Computed values

[r2SCANh] Al₇In₈AgO₂₄ [P6̄m2]: magnetic moment = 0.00 μB per atom
[the study of a defect (r2SCAN+rVV10, against HSE06's band edges)] AgCu9Be5Si5Te20 [I-4], interstitial H: defect's formation energy in mid-gap, under the growth that favours it = 1.55 eV
[r²SCAN] Pt₂Ti₃C₂ [P3̄m1]: formation energy = -0.83 eV per atom
[r²SCAN] FeB-type TiSi: magnetic moment = 0.00 μB per atom
[r²SCAN] Hf3Ti [P63/mmc], slab: large: adsorption energy of Cl by r2SCAN = -2.98 eV, adsorption energy of OH by r2SCAN = -2.85 eV, adsorption energy of Cl less that of OH by r2SCAN = -0.13 eV
[HSE] Sn₂GeO₆ [P4₂/mnm]: calculated least direct gap = 2.98 eV, calculated band gap with spin-orbit coupling = 2.98 eV
[HISS] Ga₇In₂Te₉ [C2/m]: calculated band gap by HISS = 2.02 eV, calculated excess of the least direct gap over the band gap by HISS = 0.14 eV
[r²SCAN] PdY₂ (210) [Fd3̄m] (remark: perhaps lowered by a distortion): surface energy = 1.15 J/m²
[r²SCAN] orthorhombic perovskite ScYO₃: formation energy = -3.85 eV per atom
[r²SCAN] Nb₈Ag₇O₂₄ [R3]: formation energy = -2.12 eV per atom
[r2SCAN, harmonic] Cu₃S₂ [R3̄m]: lowest optical phonon at Γ (negative if imaginary) by r2SCAN = 29 cm⁻¹, highest phonon at Γ without the LO shift by r2SCAN = 334 cm⁻¹, lowest phonon among the waves that double the cell (negative if imaginary) by r2SCAN = 17 cm⁻¹, most imaginary phonon (negative, or 0 if there is none) by r2SCAN = 0 cm⁻¹, top of the phonon spectrum by r2SCAN = 334 cm⁻¹, mean phonon frequency by r2SCAN = 165 cm⁻¹
[r²SCAN] Ga₂Mo (301) [Fddd]: work function = 4.35 eV
[r²SCAN] SnSr₃O (112̄1) [P6₃/mmc]: surface energy = 0.79 J/m²
[r²SCAN] Sr₃GeN₃ [R3̄]: shear modulus = 42 GPa, Young's modulus = 105 GPa
[DD-r2SCANH with spin-orbit coupling] Al₁₂Ba₇NaKO₂₄Te [R3m]: calculated band gap = 1.78 eV
[HSE] TaSnGaO₆ [P4₂nm]: complexity factor of the electrons in HSE06 = 1.2, electron mass in HSE06, in the lightest direction = 0.37 mₑ, electron mass in HSE06, in the heaviest direction = 1.06 mₑ, least vertical distance from the electrons' band to the next, near its edge, in HSE06 = 1.02 eV, assured complexity factor of the electrons in HSE06 = 1.2, assured density-of-states mass of the electrons in HSE06 = 0.72 mₑ
[r²SCAN] CsTa9W4GaBi4 [Pmmm]: volume = 22.9 Å³ per atom
[r2SCANh] Sn₈PtZn₁₅O₃₂ [C2/m], nonmagnetic calculation: volume = 11.6 Å³ per atom
[HSE] Cs3K(SO4)Te [Pmc21]: volume = 28.9 Å³ per atom
[r2SCAN+U+rVV10] CuLiO₂ [P4̄m2]: magnetic moment = 0.00 μB per atom
[a learned potential, in random cells that it relaxed and DFT didn't] Ni₃CoYB [P6/mmm], pair: Co Ni: ordering energy by a learned potential, in cells that it relaxed and DFT didn't = -27 meV per atom
[r2SCAN+D3] Sr₆C [Pnma] (remark: the magnetic order is undecided): largest atomic moment = 0.02 μB, magnetisation = 0.01 T, size of the spin polarisation at Fermi level = 14 %
[r2SCAN+rVV10] α-TeO₂ [P4₁2₁2]: density = 6.06 g/cm³, energy above competing phases = -64 meV/atom, cohesive energy = 3.85 eV/atom; vs observed: density 5.99 g/cm³ (paratellurite, 298 K), cohesive energy 3.57 eV per atom (heats of formation)
[r2SCAN+U+rVV10] CuV2O6 [Pbam], (010) surface: surface energy = 0.35 J/m²
[r2SCAN+rVV10] Na4Sn3GeP4 [R3m]: energy above competing phases = 36 meV/atom
[r2SCAN+rVV10] Ge₄Te₅ [P3̄m1]: magnetic moment = 0.00 μB per atom
[r²SCAN] Sr4GeSi3O8(OH)8 [P1]: formation energy = -2.33 eV per atom
[GGA-PBEsol] Sc₅As₂ [Cmcm]: magnetic moment = 0.00 μB per atom
[r²SCAN] WNb₃₅N₁₈ [Cm]: bulk modulus = 272 GPa
[r2SCAN+rVV10] Na₃SbTe₃ [P2₁3]: density = 4.40 g/cm³, energy above competing phases = 9 meV/atom, cohesive energy = 2.73 eV/atom
[r²SCAN] Bi2O3 [R3], (0001) surface: surface energy = 0.50 J/m²
[r²SCAN] HgCuTi₂ [P4mm]: volume = 16.5 Å³ per atom